Formula & Case & Method & Remark & ¹⁷O C_Q [MHz] & ηQ \\
\hline
a-InGaZnO₄ (cooling rate 3 K/ps) & O atom (bonded to 2 In and 1 Zn at 1.86 to 2.10 Å), undefected host, quenched structure no. 8 & r2SCAN meta-GGA & such values missed their lab check; a learned potential made the glass & 4.24 & 0.74 \\